{"formula": "BaCa₂Al", "sg": "P4/mmm, no. 123", "xc": "r²SCAN", "N(E) within ~0.2 eV of E_F [states/eV per atom]": 1.048, "Fermi-surface average of v_F [10⁵ m/s]": 3.485, "isotropically averaged Drude plasma energy [eV]": 3.749, "ω_p (basal plane) [eV]": 3.877, "ħω_p,c [eV]": 3.481, "ρ × λ (directional average) [10⁻¹⁶ Ω m²]": 15.69}
{"formula": "CaAl₂La", "sg": "Fm-3m, no. 225", "xc": "MN12-L", "N(E) within ~0.2 eV of E_F [states/eV per atom]": 0.680, "Fermi-surface average of v_F [10⁵ m/s]": 4.715}
{"formula": "YNi3Zn2", "sg": "Cmmm", "xc": "HSE", "N(E) within ~0.2 eV of E_F [states/eV per atom]": 0.503}
{"formula": "Sc₃Ir₂Zn", "sg": "P4/mmm, no. 123", "xc": "r²SCAN", "remark": "doubtful", "N(E) within ~0.2 eV of E_F [states/eV per atom]": 0.274}
{"formula": "Hf2Pd3Ag", "sg": "P4mm", "case": "+1% uniaxial strain along [001]", "xc": "MS2", "N(E) within ~0.2 eV of E_F [states/eV per atom]": 0.377}
{"formula": "Hf₄SiC₂As", "sg": "P-6m2, no. 187", "case": "in the Ti₄SiC₂As lattice", "xc": "GGA-PBEsol", "N(E) within ~0.2 eV of E_F [states/eV per atom]": 0.315}
{"formula": "HfNb2TiC4", "sg": "P2/m", "xc": "LDA", "N(E) within ~0.2 eV of E_F [states/eV per atom]": 0.305}
{"formula": "Pd₃Zn", "sg": "P-6m2, no. 187", "xc": "optB88-vdW", "N(E) within ~0.2 eV of E_F [states/eV per atom]": 0.874, "Fermi-surface average of v_F [10⁵ m/s]": 3.653}
{"formula": "TiPd₇", "sg": "Fm-3m, no. 225", "xc": "GGA-PBEsol", "N(E) within ~0.2 eV of E_F [states/eV per atom]": 1.108, "VRH shear modulus G [GPa]": 73.37, "E_VRH [GPa]": 196.6, "elastic stiffness constant C11 [GPa]": 260.4, "elastic stiffness constant C12 [GPa]": 176.7, "elastic stiffness constant C44 [GPa]": 106.8}
{"formula": "BaSrAgGe", "sg": "R3m", "xc": "r2SCAN+SOC", "N(E) within ~0.2 eV of E_F [states/eV per atom]": 0.710, "Fermi-surface average of v_F [10⁵ m/s]": 2.808}
{"formula": "TiIn", "sg": "P4/mmm, no. 123", "case": "in the TiAl lattice", "xc": "r2SCAN+SOC", "N(E) within ~0.2 eV of E_F [states/eV per atom]": 0.599, "Fermi-surface average of v_F [10⁵ m/s]": 4.488, "isotropically averaged Drude plasma energy [eV]": 4.760, "ω_p (basal plane) [eV]": 5.156, "ħω_p,c [eV]": 3.846, "ρ × λ (directional average) [10⁻¹⁶ Ω m²]": 10.89}
{"formula": "V₂CGe MAX phase", "case": "+3.38% shear, axes [1-100] and [11-20]", "xc": "r²SCAN", "N(E) within ~0.2 eV of E_F [states/eV per atom]": 0.596, "strain energy [meV/atom]": 3.785, "stress in shear [GPa]": 3.051}
{"formula": "SrMgScPt₂", "sg": "I-4m2, no. 119", "xc": "HSE", "N(E) within ~0.2 eV of E_F [states/eV per atom]": 0.382, "VRH shear modulus G [GPa]": 28.66, "E_VRH [GPa]": 76.66, "elastic stiffness constant C11 [GPa]": 106.1, "elastic stiffness constant C12 [GPa]": 54.90, "elastic stiffness constant C13 [GPa]": 65.20}
{"formula": "LaNiCu2", "sg": "R-3m", "xc": "HSE", "N(E) within ~0.2 eV of E_F [states/eV per atom]": 0.706, "Fermi-surface average of v_F [10⁵ m/s]": 3.579}
{"formula": "CuIr₃", "sg": "Cmmm, no. 65", "xc": "GGA-PBEsol", "N(E) within ~0.2 eV of E_F [states/eV per atom]": 1.519, "Fermi-surface average of v_F [10⁵ m/s]": 3.196}
{"formula": "L12 NiPt3", "sg": "Pm-3m", "xc": "LDA", "N(E) within ~0.2 eV of E_F [states/eV per atom]": 1.610, "Fermi-surface average of v_F [10⁵ m/s]": 2.892, "largest atomic spin magnetic moment [μ_B]": 0.609}
{"formula": "CoNiGe₂", "sg": "Pmc2₁, no. 26", "xc": "GGA-PBEsol", "N(E) within ~0.2 eV of E_F [states/eV per atom]": 0.350}
{"formula": "LaAu₂Sn₂", "sg": "P2₁/m, no. 11", "xc": "HSE", "remark": "doubtful", "N(E) within ~0.2 eV of E_F [states/eV per atom]": 0.302}
{"formula": "Nb₄Se₃S", "sg": "P-6m2, no. 187", "xc": "HSE", "remark": "doubtful: the average over energy may be far from the value at the Fermi level itself, and can even change the other way", "N(E) within ~0.2 eV of E_F [states/eV per atom]": 0.406}
{"formula": "CrMoPd8", "sg": "P4/m", "xc": "r²SCAN", "remark": "not the ground state", "N(E) within ~0.2 eV of E_F [states/eV per atom]": 0.795, "near-E_F spin polarization [%]": 16.30, "largest atomic spin magnetic moment [μ_B]": 3.462}
{"formula": "Cu₂CdPbS₂Se₂", "sg": "Fmm2, no. 42", "xc": "GGA-PBEsol", "N(E) within ~0.2 eV of E_F [states/eV per atom]": 0.269}
{"formula": "La₃Zr₂N₄", "sg": "P-3m1, no. 164", "xc": "HSE", "N(E) within ~0.2 eV of E_F [states/eV per atom]": 0.334}
{"formula": "Ta₃Pd₂", "sg": "I4/mmm, no. 139", "case": "+2% (001) biaxial strain", "xc": "GGA-PBEsol", "N(E) within ~0.2 eV of E_F [states/eV per atom]": 0.738, "avg. in-plane stress (+ = tension) [GPa]": 5.784}
{"formula": "VMo", "sg": "Cmmm", "case": "on the lattice of VAl", "xc": "vdW-DF-cx", "N(E) within ~0.2 eV of E_F [states/eV per atom]": 0.976, "Fermi-surface average of v_F [10⁵ m/s]": 4.861}